DFT results

| Compound | Theory | Density ρ [g/cm³] | Energy relative to competing phases [meV atom⁻¹] | Cohesion energy [eV/atom] | DOS(E_F) [per eV per atom] |
|---|---|---|---|---|---|
| half-Heusler MgCuSn | r2SCAN meta-GGA | 5.83 | -34 | 3.13 | 0.32 |